Calculations on the [Pb(C₃H₄N₂)₂(H₂O)₄]²⁺ complex in water (distorted pentagonal pyramidal, singlet, ligand bound by 2 ring N, protonated at ring N ×2; ligand, in any protonation state: pyrazole) with ωB97M-V/SMD//B3LYP-D4 with no outer waters yield a lowest Wiberg bond order from Pb to the ligand's ring N of 0.31, a highest Wiberg bond order from Pb to the ligand's ring N of 0.38, a Pb–Ow Wiberg bond index (min) of 0.12 and a max Wiberg BO for Pb–aqua bonds of 0.18.